Simulation summary

intermetallic WCrFeAl [F-43m], (110) face, thickness t = 4.1 Å / HSEsol / calculated Eg: 0.00 eV
Sc4CSe3 [Cmmm] / PET-MAD-S 1.6 (machine-learned potential) / compression modulus: 89 GPa
BaO8Cl2 [Fddd], N on the O site (N_{O}) (2-fold site), sublattice concentration 1/32 / r²SCAN / substitution energy: 4.55 eV
Sc2ZrO [Cmmm], (100) surface, 4.8 Å film / HSE / density of states within about 0.2 eV of the Fermi energy: 0.883 states/eV per atom